Calculated properties

With r2SCAN + SOC, we obtain for electron transport in tetragonal potassium mercury oxide K<sub>2</sub>HgO<sub>2</sub> (I4/mmm, no. 139) an absolute Seebeck coefficient S(T = 600 K) at doping level N = 1e+18 cm⁻³ of -698 μV K⁻¹, an absolute Seebeck coefficient S(T = 600 K) at doping level N = 1e+19 cm⁻³ of -500 μV K⁻¹, an absolute Seebeck coefficient S(T = 600 K) at doping level N = 1e+20 cm⁻³ of -302 μV K⁻¹ and an absolute Seebeck coefficient S(T = 600 K) at doping level N = 1e+21 cm⁻³ of -110 μV K⁻¹.
With HSE06 + SOC, we obtain for free holes in pyrochlore Y<sub>2</sub>Ti<sub>2</sub>O<sub>7</sub> an absolute Seebeck coefficient S(T = 600 K) at doping level N = 1e+18 cm⁻³ of 777 μV K⁻¹, an absolute Seebeck coefficient S(T = 600 K) at doping level N = 1e+19 cm⁻³ of 578 μV K⁻¹, an absolute Seebeck coefficient S(T = 600 K) at doping level N = 1e+20 cm⁻³ of 381 μV K⁻¹ and an absolute Seebeck coefficient S(T = 600 K) at doping level N = 1e+21 cm⁻³ of 186 μV K⁻¹.
With r2SCAN + SOC, we obtain for free holes in rhombohedral KPF<sub>6</sub> (R-3, no. 148) (remark: The holes are so heavy that they may hop rather than move in bands, which the calculation assumes) an absolute Seebeck coefficient S(T = 600 K) at doping level N = 1e+18 cm⁻³ of 836 μV K⁻¹, an absolute Seebeck coefficient S(T = 600 K) at doping level N = 1e+19 cm⁻³ of 638 μV K⁻¹, an absolute Seebeck coefficient S(T = 600 K) at doping level N = 1e+20 cm⁻³ of 440 μV K⁻¹ and an absolute Seebeck coefficient S(T = 600 K) at doping level N = 1e+21 cm⁻³ of 245 μV K⁻¹.
Calculations on free holes in rhombohedral UOF<sub>4</sub> (R3m, no. 160) with r2SCAN + SOC (remark: The holes are so heavy that they may hop rather than move in bands, which the calculation assumes) yield an absolute Seebeck coefficient S(T = 600 K) at doping level N = 1e+18 cm⁻³ of 867 μV K⁻¹, an absolute Seebeck coefficient S(T = 600 K) at doping level N = 1e+19 cm⁻³ of 669 μV K⁻¹, an absolute Seebeck coefficient S(T = 600 K) at doping level N = 1e+20 cm⁻³ of 470 μV K⁻¹ and an absolute Seebeck coefficient S(T = 600 K) at doping level N = 1e+21 cm⁻³ of 270 μV K⁻¹.